Computed values

Crystal  Symmetry  Case  Method  Remark  Result  measured
NdAsO$_{4}$  P2$_{1}$/c, No. 14  tellurium dopant on an arsenic site  the study of a defect in HSE06 (with r2SCAN's lattice and size correction)  4f levels left out  defect's donor level by HSE06, below the conduction-band bottom 3.25 eV; defect's acceptor level by HSE06, above the valence-band top 3.17 eV; defect's deepest level by HSE06, from the nearer band edge 3.13 eV  -
anatase TiO2  I41/amd  interstitial Co  the study of a defect (r2SCAN, against HSE06's band edges)  -  defect's formation energy in mid-gap, under the growth that favours it -1.51 eV; interstitial's formation energy in mid-gap, from its element -1.51 eV  -
Y2(CN2)3  C2/m  interstitial P  DFT (r2SCAN)  -  volume that one added P atom takes up 10.3 Å³; change of the cell's net moment with one P atom added 0.00 μB  -
Ru$_{4}$Rh$_{5}$  I4/mmm, No. 139  -  DFT (r2SCAN)  -  formation energy 0.0 eV per atom  -
Sm$_{2}$Te$_{5}$  Cmcm, No. 63  -  r2SCAN+rVV10  -  shear modulus 26 GPa; Young's modulus 67 GPa  -
Ba$_{7}$AgGa$_{5}$Se$_{15}$  P31c, No. 159  -  r2SCAN+rVV10  -  density 5.32 g/cm³; energy above competing phases 0 meV/atom; cohesive energy 4.24 eV/atom  -
ZrNbN2  P4/mmm  -  r2SCAN+rVV10  -  bulk modulus 295 GPa  -
ZnInAsTe  R3m, No. 160  (11$\bar{2}$0)-oriented surface  the study of adsorption in HSE06 (starting from r2SCAN's structures)  -  adsorption energy of H by HSE06 0.50 eV  -
HfTiN  P3m1  -  DFT (r2SCAN)  -  density 9.52 g/cm³; energy above competing phases 65 meV/atom; cohesive energy 6.63 eV/atom; states at Fermi level 0.84 per eV per atom  -
alpha-Zn$_{2}$SiO$_{4}$  -  -  hybrid DFT (HSE06)  -  computed band gap 4.8 eV  band gap = 5.4 eV (willemite)
Y8Si24O  Pm  no spin  DFT (r2SCAN)  -  formation energy -0.4 eV per atom  -
SiAsS  P$\bar{1}$, No. 2  -  r2SCAN+rVV10  -  binding energy of a hydrogen-like donor 192.0 meV; orbital radius of a hydrogen-like donor 4.8 Å; static permittivity that screens a point charge 7.9  -
HfTi3  P6/mmm  (40-41) surface  r2SCAN+rVV10  -  work function 3.4 eV  -
Bi$_{4}$Sb$_{3}$Te  Pm, No. 6  (100)-oriented surface  r2SCAN+rVV10  -  surface energy 0.4 J/m²  -
Pu$_{5}$Ir$_{3}$  I4/mcm, No. 140  -  DFT (r2SCAN)  -  density 16.64 g/cm³; energy above competing phases -40 meV/atom; cohesive energy 5.34 eV/atom; states at Fermi level 1.40 per eV per atom  density = 17.18 g/cm³ (W5Si3 type, X-ray density)
Sc$_{5}$Ni$_{4}$Ge$_{6}$  Immm, No. 71  -  r2SCAN+rVV10  -  magnetic moment 0.0 μB per atom  -
Hf$_{3}$Zr$_{3}$N  Fd$\bar{3}$m, No. 227  -  DFT (r2SCAN)  -  elongation of the equilibrium shape 1; flatness of the equilibrium shape 1; share of the equilibrium shape on its main form of face 40 %; mean surface energy of the equilibrium shape 1.282 J/m²; formation energy of a 5 nm particle -0.112 eV per atom; sphericity of the equilibrium shape 0.96  -
Hf$_{2}$Nb$_{2}$C$_{3}$  R$\bar{3}$m, No. 166  (0001)-oriented surface, slab: large  RPBE  -  adsorption energy of CO by RPBE -2.17 eV  -
tetragonal KZn4As2P(100) surface  #123  -  band alignment in G0W0 (on r2SCAN's bands)  -  ionisation energy by G0W0 5.48 eV; electron affinity by G0W0 4.67 eV  -
Sc$_{3}$GaN  Pm$\bar{3}$m, No. 221  interstitial helium  DFT (r2SCAN)  -  binding energy of one added He atom -2.70 eV; volume that one added He atom takes up 6.0 Å³; change of the cell's net moment with one He atom added 0.00 μB  -
Ba$_{3}$La$_{2}$Ti$_{2}$Nb$_{2}$O$_{15}$  P$\bar{3}$m1, No. 164  -  mBJ  -  computed excess of the least direct gap over the band gap in mBJ 0.01 eV  -
Ba4CaCuSi8B4O28  Fmm2  -  DFT (r2SCAN)  -  formation energy -3.0 eV per atom  -
MgCd2ZnSe4  I-4  Cu on Cd's site  r2SCAN+rVV10, against HSE06's band edges  -  defect's acceptor level, above the valence-band top 1.34 eV; defect's deepest level, from the nearer band edge 0.89 eV  -
YWN$_{2}$  P6$_{3}$/mmc, No. 194  (0001)-oriented surface  DFT (r2SCAN)  -  work function 3.2 eV  -